Computed values

PdIn₃ in Cmcm, #63 by DFT-r2SCAN -> ΔE_f -0.34 eV/atom
Ge₂Se₃ in R3̄m, #166 by r2SCAN+rVV10 -> G-modulus 13 GPa, elastic modulus (E) 34 GPa [experiment: Ge2Se3 (amorphous): shear modulus 8.86 GPa (glass, listed for glass transition range)]
Pd₇Ga₃ (112̄) surface in C2/m, #12 by DFT-r2SCAN (remark: on (11−2), with the saddle 0.58 eV below the gas) -> dissociative adsorption barrier of gas-phase H₂S (r2SCAN) 0.00 eV
kesterite-type copper magnesium tin selenide (110) surface by DFT-r2SCAN -> non-dissociative H₂ adsorption energy with the r2SCAN functional -0.07 eV